Computed values

- orthorhombic ordered Hg$_{0.75}$Zn$_{0.25}$S$_{0.5}$Se$_{0.5}$ (Pmm2, orthorhombic): r²SCAN+D3(BJ) calculated energy gap between occupied and unoccupied states 0.023 eV
- rhombohedral GaSc$_2$Y$_2$N$_5$ (R3m, rhombohedral), substitutional Mn on the Sc site (Mn$_{Sc}$) (site 2 of 2), 1 in 6: HSE06 calculated energy gap between occupied and unoccupied states 1.269 eV, cell spin magnetic moment 4 Bohr magnetons, max. atomic spin moment m$_s$ 3.745 Bohr magnetons
- monoclinic V$_2$In$_2$O$_7$ (C2/m, monoclinic), substitutional Pb on the In site (Pb$_{In}$), 25% Pb: HSE06 calculated energy gap between occupied and unoccupied states 1.887 eV, cell spin magnetic moment 3 Bohr magnetons, max. atomic spin moment m$_s$ 0.816 Bohr magnetons
- orthorhombic ordered In$_{0.25}$Ga$_{0.75}$P (Amm2, orthorhombic), substitutional Te on the P site (Te$_{P}$) (next to 4 Ga), 1 in 16: HSE06 calculated energy gap between occupied and unoccupied states 0.000 eV
- monoclinic TeBr$_4$ (C2/c, monoclinic), neutral Br vacancy (V$_{Br}$) (1-fold site), 30-atom cell: HSE06+D3(BJ) calculated energy gap between occupied and unoccupied states 1.420 eV, cell spin magnetic moment 1 Bohr magnetons, max. atomic spin moment m$_s$ 0.377 Bohr magnetons
- trigonal Ga$_5$InSb$_6$ (P3m1, trigonal), neutral Ga vacancy (V$_{Ga}$) (site 5 of 5), 36-atom cell: PBE0 calculated energy gap between occupied and unoccupied states 0.000 eV, cell spin magnetic moment 1 Bohr magnetons, max. atomic spin moment m$_s$ 0.180 Bohr magnetons
- triclinic Hg$_6$CdTe$_7$ (P1, triclinic): HSE06 calculated energy gap between occupied and unoccupied states 0.191 eV
- orthorhombic Ca$_3$SiO (Imma, orthorhombic): vdW-DF3-opt1 calculated energy gap between occupied and unoccupied states 0.024 eV
- tetragonal Zn$_4$CsP$_3$ (P4/mmm, tetragonal), substitutional Ba on the Cs site (Ba$_{Cs}$), 1 in 4: r2SCAN calculated energy gap between occupied and unoccupied states 0.000 eV
- BaCu2S2 (I4/mmm), La substituting for Ba, 1 in 5: LDA calculated energy gap between occupied and unoccupied states 0.000 eV
- Sn3Ge2Se10 (P-1), neutral Sn interstitial, 30-atom cell: optB88-vdW calculated energy gap between occupied and unoccupied states 0.000 eV
- Cd3SSeTe (Cc), Bi-for-Te substitution, 1 of 6 replaced: PBEsol calculated energy gap between occupied and unoccupied states 0.000 eV
- monoclinic SnGe$_7$Si$_4$ (Pm, monoclinic), substitutional As on the Si site (As$_{Si}$) (next to 3 Ge and 1 Si), 12.5% As: HSE06 calculated energy gap between occupied and unoccupied states 0.000 eV
- orthorhombic In$_7$NP$_6$ (Imm2, orthorhombic), neutral P vacancy (V$_{P}$) (site 2 of 3), 28-atom cell: OFR2 calculated energy gap between occupied and unoccupied states 0.000 eV
- monoclinic AlGa$_2$In$_3$As$_6$ (Pm, monoclinic), neutral Ga self-interstitial (Ga$_{i}$), 24-atom cell: HSE06 calculated energy gap between occupied and unoccupied states 0.000 eV
- hexagonal CrSi$_2$, substitutional Cd on the Si site (Cd$_{Si}$), 4.17% Cd: HSE03 calculated energy gap between occupied and unoccupied states 0.186 eV, cell spin magnetic moment 2 Bohr magnetons, max. atomic spin moment m$_s$ 1.584 Bohr magnetons